First-principles data

| Crystal | Space group | Functional | Result |
|---|---|---|---|
| NiPd₂ | C2/m, #12 | MEAM (force field) | G_Hill 58.52 GPa; VRH Young's modulus 159.0 GPa; νH 0.358; longitudinal sound velocity vl (polycrystalline) 4.911 km s⁻¹; S-wave velocity of the polycrystalline material 2.308 km s⁻¹; Debye temperature from elastic constants 323.4 K |
| Cs₆F₂O₈STe | F4̄3m, #216 | SevenNet-l3i5 (machine-learned potential) | G_Hill 9.82 GPa; VRH Young's modulus 25.87 GPa; highest zone-center phonon frequency of the computed cell 1003 1/cm; νH 0.317; longitudinal sound velocity vl (polycrystalline) 3.024 km s⁻¹; S-wave velocity of the polycrystalline material 1.564 km s⁻¹ |
| As₂HfP₂Zr₅ | Cm, #8 | PET-OMat-S (machine-learned potential) | G_Hill 42.84 GPa; VRH Young's modulus 115.0 GPa; highest zone-center phonon frequency of the computed cell 334.1 1/cm; ΔE_mix vs. Cmcm Hf₃PAs and Cmcm Zr₃PAs 3.398 meV per atom; νH 0.342; longitudinal sound velocity vl (polycrystalline) 5.061 km s⁻¹ |
| S₂Te₅Zn₇ | R3m, #160 | SevenNet-l3i5 (machine-learned potential) | G_Hill 19.92 GPa; VRH Young's modulus 52.63 GPa; elastic stiffness c11 80.45 GPa; elastic stiffness c12 37.08 GPa; elastic stiffness c13 29.36 GPa; elastic stiffness c33 88.40 GPa |
| Al₂YZn₂ | I4/mmm, #139 | PET-MAD-S 1.6 (machine-learned potential) | G_Hill 51.25 GPa; VRH Young's modulus 127.7 GPa; elastic stiffness c11 151.7 GPa; elastic stiffness c12 41.20 GPa; elastic stiffness c13 61.34 GPa; elastic stiffness c33 122.1 GPa |
| spinel Al₂CdO₄ | - | DFT-PBEsol | G_Hill 69.49 GPa; VRH Young's modulus 185.6 GPa; elastic stiffness c11 241.1 GPa; elastic stiffness c12 160.7 GPa; elastic stiffness c44 100.3 GPa; νH 0.335 |
| Ba2ZnAgPb2 | C2/m | SevenNet-l3i5 (machine-learned potential) | G_Hill 13.02 GPa; VRH Young's modulus 34.52 GPa; highest zone-center phonon frequency of the computed cell 131.7 1/cm; ΔE_mix vs. P63/mmc BaZnPb and P63/mmc BaAgPb -7.366 meV per atom; νH 0.326; longitudinal sound velocity vl (polycrystalline) 2.697 km s⁻¹ |
| NiPd₃Zn₂ | Cmmm, #65 | PET-OMat-S (machine-learned potential) | G_Hill 33.40 GPa; VRH Young's modulus 93.32 GPa; νH 0.397; longitudinal sound velocity vl (polycrystalline) 4.401 km s⁻¹; S-wave velocity of the polycrystalline material 1.820 km s⁻¹; Debye temperature from elastic constants 254.6 K |